First-principles data

WC predicts that the (110) surface of NiW intermetallic (space group P4/mmm) (11.2 Å film) (remark: doubtful: it includes the strain energy of another functional's geometry) has a γ_surf of 3.02 J/m^2.
GGA-PBE predicts that a neutral O vacancy (site 2 of 5) in Mg2Zn3O5 (space group R3m) (30-atom cell) has a theoretical largest gap near EF of 0.874 eV and a theoretical E_gap (HOMO-LUMO) of 0.874 eV. As measured, Zn0.6Mg0.4O (alloy, wurtzite, P63mc) has an optical gap of 4.35 eV (film, 298 K, approximate, excitonic absorption edge, barrier layers, optical transmittance).
DFT-LDA predicts that the hafnium titanium selenide Hf2TiSe6 (space group C2/m) has a mean density of states in a window of roughly ±0.2 eV centred on EF of 0.150 states/eV per atom.
GGA-PBEsol gives Ba4 Nb1 O12 Ru2 Ta1 (space group I4/mmm) an E_f of -2.56 eV/atom.
HSE06 hybrid DFT gives Ge_Sb (site 5 of 5) in Bi1 Sb5 Te6 (space group P3m1) (20% Ge) (remark: doubtful) a total spin magnetic moment of the cell of 0.000 μ_B and a largest local spin magnetic moment μ_spin of 0.000 μ_B.
HSE06@PBE gives the (010) surface of platinum palladium selenide PtPdSe4 (space group P21/c) (11.8 Å film) a theoretical band gap of 0.75 eV.
GLLB-SC predicts that a two-dimensional crystal of titanium tin sulfide TiSn2S6 (space group C2/m) (2 layers) has a CBM effective mass of 0.91 m0.
GGA-PBEsol gives the (110) surface of zinc-blende GaBi (space group F-43m) (13.4 Å film) a γ_surf of 0.42 J/m^2.
GGA-PBE predicts that a two-dimensional crystal of tin platinum sulfide SnPtS4 has a hole effective mass (harmonic mean over directions) of 0.489 m0.
MACE-MPA-0 (machine-learned potential) predicts that As1 Ga1 In2 P2 (space group Cm) has a Hill-averaged shear modulus GH of 28.87 GPa, a polycrystalline Young's modulus (Hill) of 75.32 GPa, a maximum phonon frequency at Γ (simulation cell) of 329.5 cm-1, a Poisson's ratio (Voigt–Reuss–Hill average) of 0.304, a Vickers hardness HV from an empirical formula of 4.359 GPa and a longitudinal wave velocity of the polycrystalline aggregate of 4.666 km s⁻¹.
r2SCAN meta-GGA gives the (10-10) surface of HfRe2 intermetallic (space group P63/mmc) (13.6 Å film) a mean density of states in a window of roughly ±0.2 eV centred on EF of 0.667 states/eV per atom.
PW91 predicts that the (11-20) surface of In2NAs (space group R3m) (5.8 Å film) has an electron affinity of 4.51 eV.
rSCAN gives zirconium germanate (ZrGeO4) (space group I41/a) (remark: doubtful: it includes the strain energy of another functional's geometry) an E_f of -2.85 eV/atom.
GGA-PBE predicts that Hg_Ga in copper indium gallium oxide Cu2InGaO4 (space group P-3m1) (1 in 4) (remark: doubtful) has a theoretical largest gap near EF of 0.278 eV.
MEAM (force field) gives the (100) surface of PdNi intermetallic (space group C2/m) (17.1 Å film) a γ_surf of 1.47 J/m^2.
DFT-LDA predicts that a two-dimensional crystal of niobium tungsten sulfide NbWS4 (space group Cm) (2 layers) has an E_vac − EF of 6.16 eV.